Simulation summary

## rutile TiO2 (P42/mnm), (001) surface, 7.4 Å film
HSE results
E_vac − E_CBM: 3.6 eV
observed: TiO2 (rutile, P42/mnm): electron affinity = 3.9 eV (approximate)